First-principles data

ωB97M-V//ωB97X-D3(BJ) run on gas-phase abstraction Cu(Me-amd) + NH₂ → Cu(CH₃NC(CH₃)NCH₂) + NH₃, Me-amd: N,N'-dimethylacetamidinate (remark: this method missed its lab check on activation energies; the saddle lies below the separated products) finished: doublet TS enthalpy relative to isolated reactants (T = 298 K) = -115.8 kJ mol⁻¹